Simulation summary

[r2SCAN+rVV10] amorphous Te-Sb (31 at.% Sb, balance Te) (remark: a learned potential made the glass; this method failed its lab check; its conductivities tend to be low): Allen-Feldman thermal conductivity (100 K) = 0.151 W/(m K), Allen-Feldman thermal conductivity (150 K) = 0.157 W/(m K), Allen-Feldman thermal conductivity (200 K) = 0.160 W/(m K), Allen-Feldman thermal conductivity (250 K) = 0.161 W/(m K), Allen-Feldman thermal conductivity (400 K) = 0.162 W/(m K), Allen-Feldman thermal conductivity (500 K) = 0.163 W/(m K)
[HSE06] amorphous Te-As-Sb (35 at.% As and 17 at.% Sb, balance Te) (remark: a learned potential made the glass): calculated gap without tail states = 1.287 eV
[r2SCAN+rVV10] amorphous As49Te30Se21 (remark: a learned potential made the glass): harmonic heat capacity (100 K) = 0.201 J/(g K), harmonic heat capacity (150 K) = 0.234 J/(g K), harmonic heat capacity (200 K) = 0.249 J/(g K), harmonic heat capacity (250 K) = 0.257 J/(g K), harmonic heat capacity (300 K) = 0.261 J/(g K), harmonic heat capacity (400 K) = 0.266 J/(g K)
[r2SCAN with HSE06's shift] amorphous Si66Al34 oxynitride with 64% N (remark: a learned potential made the glass): calculated Tauc gap = 5.031 eV, refractive index at 633 nm = 1.887
[r2SCAN+rVV10] amorphous Si0.87N0.13:H (23 at.% H, density 2.330 g/cm³) (remark: a learned potential made the glass; this method failed its lab check; its conductivities tend to be low): Allen-Feldman thermal conductivity (600 K) = 0.699 W/(m K)
[r2SCAN+rVV10] amorphous silicon boron aluminum oxide (B/(Si+B+Al) = 0.33, Al/(Si+B+Al) = 0.3) (remark: a learned potential made the glass): density = 2.309 g/cm³, Young's modulus = 57.900 GPa, mean coordination of the cations = 3.728, mean bond length = 1.601 Å, formation energy = -2.862 eV/atom
[r2SCAN+rVV10] amorphous La64Sr36 oxide (remark: a learned potential made the glass): density = 5.47 g/cm³
[r2SCAN] amorphous Se-As (43 at.% As, balance Se) (remark: a learned potential made the glass): static dielectric constant = 12.403